Simulation summary

## Al6N3PAs2 (space group P31m)
HSE06 results
calculated band-gap energy: 0.0 eV